Simulation summary

r2SCAN meta-GGA run on Ba3PdAg2 in Pnma, No. 62 finished: N_5d(EF) of Ba in states/(eV·Ba atom) = 0.55, N_4d(EF) of Pd in states/(eV·Pd atom) = 0.088, N_4d(EF) of Ag in states/(eV·Ag atom) = 0.018
r2SCAN meta-GGA run on Sr3Cu3Si in C2/m, No. 12 finished: N_4d(EF) of Sr in states/(eV·Sr atom) = 0.52, N_3d(EF) of Cu in states/(eV·Cu atom) = 0.072, N_3p(EF) of Si in states/(eV·Si atom) = 0.44
r2SCAN meta-GGA run on NbCuZn in P2_1/m, No. 11 finished: N_4d(EF) of Nb in states/(eV·Nb atom) = 0.93, N_3d(EF) of Cu in states/(eV·Cu atom) = 0.11, N_3d(EF) of Zn in states/(eV·Zn atom) = 0.016
r2SCAN meta-GGA run on Mn5Si in Cmmm, No. 65 finished: N_3d(EF) of Mn in states/(eV·Mn atom) = 0.47, N_3p(EF) of Si in states/(eV·Si atom) = 0.24